First-principles data

| crystal | space group | theory | result |
|---|---|---|---|
| C₁₀H₇BrN₂O₂ | P1̄ | r²SCAN+rVV10 | energy separation between the two highest valence bands 0.27 eV |
| LaRbSSe | R3m | r²SCAN+rVV10 | hole eff. mass (ab plane) 0.97 m0; effective hole mass along the crystallographic c axis 4.4 m0 |
| Na₃S₄Ta | Fdd2 | r2SCAN | average Bader volume of Na 9.9 Å^3; average Bader volume of Ta 14.5 Å^3; average Bader volume of S 36.7 Å^3 |
| CsMgS₃Y | Cmcm | r²SCAN + SOC | spin splitting of the valence band 0.00 meV; k-linear spin-splitting coefficient of the valence band 0.00 eV Å; energy separation of the spin-split conduction bands 0.00 meV; coefficient α of the linear-in-k spin splitting in the conduction band 0.00 eV Å |
| AlCl₅Cu | C2/c | r²SCAN+rVV10 | net magnetization 0.00 μB/atom |
| O₁₀Pu₄Zr | R3̄m | r²SCAN+U | average Bader volume of Pu 15.1 Å^3; average Bader volume of Zr 10.2 Å^3; average Bader volume of O 12.1 Å^3 |
| BaSb₃Zn₃ | R3̄ | r²SCAN+rVV10 | electric field gradient (EFG) V_zz at barium nuclei -3.98 ×10²¹ V/m²; barium electric field gradient (EFG) asymmetry parameter 0.00; size of the Ba NMR quadrupolar coupling C_Q 22.7 MHz; frequency of the uppermost Ba NQR line 11.4 MHz; electric field gradient (EFG) V_zz at zinc nuclei 0.95 ×10²¹ V/m²; zinc electric field gradient (EFG) asymmetry parameter 0.66 |
| PdTi | P4/mmm | r2SCAN | imaginary part of the dielectric constant due to interband transitions at 0.5 eV 56; imaginary part of the dielectric constant due to interband transitions at 0.75 eV 42; imaginary part of the dielectric constant due to interband transitions at 1 eV 32; imaginary part of the dielectric constant due to interband transitions at 1.25 eV 30; imaginary part of the dielectric constant due to interband transitions at 1.5 eV 23; imaginary part of the dielectric constant due to interband transitions at 2 eV 15 |
| C12H4Br4O2 | P21/c | HSE06 | calculated band gap E_g 1.51 eV |
| ClFNa₆O₈S₂ | Fm3̄m | r2SCAN | number of 2p electrons per fluorine atom in filled states 5.8; F 2p-band center vs. VBM (occupied states) -1.78 eV |
| Ac₂MgMnS₆ | P2₁/c | r2SCAN | saturation magnetisation μ_0M_s 0.16 T |
| Hf3Pd2Cu2As4 | Pm | r2SCAN | DOS at the Fermi level 0.37 per eV per atom |